At the r2SCAN with HSE06 band edges level, Ar_i in B-tantalum pentoxide (in the growth that favours it most) (remark: further charges may be stable) shows a defect formation energy at mid-gap of 5.04 eV.

At the r2SCAN level, Sr6ScGaB6O18 (31-42) (space group R-3, #148) (outermost layer SrO (out of Sr2B3O4), subsurface half a layer of O, half a layer of O, SrB3O3 (out of Sr2B3O4) and SrO, from the bulk band edges) shows an EA of 0.57 eV.

According to r2SCAN on a learned potential's paths, boron hopping between interstitial positions in Mn3MoW2B4 (space group Amm2, #38) (path: the easiest) has a migration barrier of 2.00 eV.

At the r2SCAN+rVV10 level, the (0001) surface of Bi6MnSe10 (space group R-3m) (ending in Se over Bi, Se, Bi, Se, Se, Bi and Se) shows a specific surface energy of 0.15 J/m^2.